Computed values

- MgPb2S2Se (space group Immm): AM05 enthalpy of formation -0.72 eV/atom
- ordered Cs0.5Rb0.5MgAs (space group P4mm, No. 99): PET-MAD-S 1.6 (machine-learned potential) enthalpy of formation -0.83 eV/atom
- Pb5Mg2S5Se2 (space group R3m, No. 160): DFT-r2SCAN enthalpy of formation -0.89 eV/atom
- rhombohedral NaN3, started as R-3m: WC enthalpy of formation -0.13 eV/atom [measured: formation enthalpy 21 kJ/mol]
- Pb7CdTe8 (space group Pmmm, No. 47): DFT-r2SCAN enthalpy of formation -0.49 eV/atom
- CaAg2Se2 (space group P-3m1, No. 164): DFT (LDA) (remark: doubtful: it includes the strain energy of another functional's geometry) enthalpy of formation -0.80 eV/atom
- Rb3LaCl6 (space group R-3, No. 148): DFT-PBEsol enthalpy of formation -2.20 eV/atom
- ordered Cd0.8Mg0.2S (space group I-4m2, No. 119): PET-OMAD-S (machine-learned potential) enthalpy of formation -0.79 eV/atom
- NbPdAl (space group P6_3/mmc, No. 194): DFT-r2SCAN enthalpy of formation -0.51 eV/atom
- BaNi2P4 (space group I4/mmm): DFT (LDA) (remark: doubtful: it includes the strain energy of another functional's geometry) enthalpy of formation -0.75 eV/atom
- Mg6S5Te (space group Cm, No. 8): DFT-r2SCAN enthalpy of formation -1.53 eV/atom
- NaAg2AlF6 (space group Fm-3m, No. 225): MS0 enthalpy of formation -2.39 eV/atom
- AuBPAs (space group Pmm2, No. 25): DFT-HSE06 (remark: doubtful: it includes the strain energy of another functional's geometry) enthalpy of formation -0.05 eV/atom
- Sc3YAlN5 (space group I4mm, No. 107): DFT-HSE06 enthalpy of formation -1.75 eV/atom
- Zn3In2Se6 (space group R3, No. 146): PBEsol+D3 enthalpy of formation -0.56 eV/atom
- LiMnSb (space group P4/nmm, No. 129): MACE-MPA-0 (machine-learned potential) (remark: not the ground state) enthalpy of formation -0.14 eV/atom